Simulation summary

N substituting for O, with H added, near the a-HfO2/a-In2O3 interface, 5.5 Å deep in a-In2O3, measured from interface 1 by HISS (remark: one site in one model; shallow levels aren't counted; the passivant doesn't stay bonded at the defect; includes a wider rearrangement of the stack; a more oxidized form may be more stable) → q for E_VBM ≤ E_F ≤ E_CBM in a-In2O3 6 e